Crystal & Symmetry & Theory & Result \\
\hline
La6Se5S & C2/m & r2SCAN+rVV10 & bare conduction-electron plasma energy Ep 4.26 eV; unscreened plasma energy (minimum over polarisation directions) 3.92 eV; ħω of the lowest plasmon 11.50 eV; Q_LSP (−ε′/ε″) at 633 nm 0.75; solar-weighted absorptance of an optically thick sample 42 %; visible transmittance T_vis at a film thickness of 10 nm 73 % \\
Ca₂Pd₄GaSn₃ & P-4m2 & r2SCAN & bare conduction-electron plasma energy Ep 5.30 eV; unscreened plasma energy (minimum over polarisation directions) 4.35 eV; ħω of the lowest plasmon 12.52 eV; Q_LSP (−ε′/ε″) at 633 nm 1.4; solar-weighted absorptance of an optically thick sample 29 %; visible transmittance T_vis at a film thickness of 10 nm 45 % \\
TaNiIrGa & I-4m2 & r2SCAN & bare conduction-electron plasma energy Ep 1.53 eV; unscreened plasma energy (minimum over polarisation directions) 1.15 eV; ħω of the lowest plasmon 19.10 eV; solar-weighted absorptance of an optically thick sample 45 %; visible transmittance T_vis at a film thickness of 10 nm 15 %; spectral extent of optical hyperbolicity 0.00 eV \\
BaMgAg2 & R3m & r2SCAN & bare conduction-electron plasma energy Ep 4.51 eV; unscreened plasma energy (minimum over polarisation directions) 2.72 eV; ħω of the lowest plasmon 7.42 eV; Q_LSP (−ε′/ε″) at 633 nm 1.3; solar-weighted absorptance of an optically thick sample 32 %; visible transmittance T_vis at a film thickness of 10 nm 50 % \\
LaMg5Pt2 & Immm & r2SCAN & bare conduction-electron plasma energy Ep 4.85 eV; unscreened plasma energy (minimum over polarisation directions) 4.37 eV; ħω of the lowest plasmon 10.99 eV; Q_LSP (−ε′/ε″) at 633 nm 1.0; solar-weighted absorptance of an optically thick sample 29 %; visible transmittance T_vis at a film thickness of 10 nm 34 % \\
Ba₂LaFe₂O₇ & I4/mmm & r2SCAN+U & bare conduction-electron plasma energy Ep 1.98 eV; unscreened plasma energy (minimum over polarisation directions) 0.18 eV; ħω of the lowest plasmon 1.19 eV; interband transition threshold 0.40 eV; width of the transparent window on the high-energy side of the plasmon 0.90 eV; solar-weighted absorptance of an optically thick sample 77 % \\
Ba₂Pd₆Sb & C2/m & r2SCAN & bare conduction-electron plasma energy Ep 3.40 eV; unscreened plasma energy (minimum over polarisation directions) 2.81 eV; solar-weighted absorptance of an optically thick sample 48 %; visible transmittance T_vis at a film thickness of 10 nm 35 %; spectral extent of optical hyperbolicity 0.00 eV; average interband dielectric loss factor ε″ over the 800–2500 nm band 24 \\
LiRh₃ & Imm2 & r2SCAN & bare conduction-electron plasma energy Ep 6.61 eV; unscreened plasma energy (minimum over polarisation directions) 4.97 eV; ħω of the lowest plasmon 9.24 eV; Q_LSP (−ε′/ε″) at 633 nm 0.59; solar-weighted absorptance of an optically thick sample 24 %; visible transmittance T_vis at a film thickness of 10 nm 12 % \\